Computed values

## HfO2 (polar orthorhombic Pca2₁) doped with Tb on 6.25% of the cation sublattice and charge-balanced by vacancies on 1.56% of O sites, stress-free, one quasi-random Hf30Tb2O63 cell
r2SCAN+rVV10 results
mean Born effective charge of Tb: 4.00 e
mean Born effective charge of Hf: 5.17 e
mean Born effective charge of O: -2.59 e